First-principles data

crystal, space group, system, functional, result
SrSi2, "P63/mmc, hexagonal", -, OFR2, D(E) averaged from about 0.2 eV below to about 0.2 eV above EF 0.272 states/eV per atom; energy relative to the I41/amd phase 36.26 meV per atom
W2Ru, "P4/mmm, tetragonal", -, MN15-L, D(E) averaged from about 0.2 eV below to about 0.2 eV above EF 1.108 states/eV per atom
Fe2NiPd, "Cmmm, orthorhombic", -, BLYP, D(E) averaged from about 0.2 eV below to about 0.2 eV above EF 0.717 states/eV per atom; average electron speed at the Fermi level 3.994 10⁵ m/s; spin polarization P close to the Fermi level -60.62 %; max. atomic spin moment ms 2.806 Bohr magnetons
TiMnSb, "P4/nmm, tetragonal", -, MS0, D(E) averaged from about 0.2 eV below to about 0.2 eV above EF 0.458 states/eV per atom
MgRhCuIn, "Pmmm, orthorhombic", -, r2SCAN+SOC, D(E) averaged from about 0.2 eV below to about 0.2 eV above EF 0.445 states/eV per atom; average electron speed at the Fermi level 6.066 10⁵ m/s
Sr2Au3Pb, R-3m, -, r2SCAN+rVV10, D(E) averaged from about 0.2 eV below to about 0.2 eV above EF 0.419 states/eV per atom
CaPtP, "P-6m2, hexagonal", -, HSE12s, D(E) averaged from about 0.2 eV below to about 0.2 eV above EF 0.325 states/eV per atom; average electron speed at the Fermi level 8.419 10⁵ m/s
Sc3In4Si2, "P-62m, hexagonal", -, TM, D(E) averaged from about 0.2 eV below to about 0.2 eV above EF 0.524 states/eV per atom
NbVRuC, "P-6m2, hexagonal", -, optB88-vdW, D(E) averaged from about 0.2 eV below to about 0.2 eV above EF 0.766 states/eV per atom
Hf2NbN2, "R-3m, rhombohedral", -, optB86b-vdW, D(E) averaged from about 0.2 eV below to about 0.2 eV above EF 0.413 states/eV per atom
Fe4Ir, "I4/m, tetragonal", uniaxial strain ε = +3% along [110], GAM, D(E) averaged from about 0.2 eV below to about 0.2 eV above EF 0.574 states/eV per atom; spin polarization P close to the Fermi level -45.43 %; max. atomic spin moment ms 2.921 Bohr magnetons; E_strained − E_unstrained 5.261 meV per atom; uniaxial stress σ (positive in tension) 4.667 GPa
WHfTiO6, "P312, trigonal", -, rMS-RPBEl, D(E) averaged from about 0.2 eV below to about 0.2 eV above EF 0.304 states/eV per atom; spin polarization P close to the Fermi level 98.28 %; max. atomic spin moment ms 1.123 Bohr magnetons
BaAu3Ge, "I4mm, tetragonal", -, HSE06, D(E) averaged from about 0.2 eV below to about 0.2 eV above EF 0.354 states/eV per atom
Ru2Ni, "I4/mmm, tetragonal", -, optB86b-vdW, D(E) averaged from about 0.2 eV below to about 0.2 eV above EF 1.235 states/eV per atom; average electron speed at the Fermi level 3.700 10⁵ m/s; unscreened plasma energy averaged over polarisation directions 6.601 eV; ωp (basal plane) 7.168 eV; Drude plasma frequency for light polarized along c 5.287 eV; direction-averaged resistivity scaling figure of merit (ρ0λ) 4.885 10⁻¹⁶ Ω m²
ScZn2NiB, "P4/mmm, tetragonal", -, r2SCAN, D(E) averaged from about 0.2 eV below to about 0.2 eV above EF 0.353 states/eV per atom
A15 Nb3In, -, under 6 GPa, AM05, D(E) averaged from about 0.2 eV below to about 0.2 eV above EF 1.487 states/eV per atom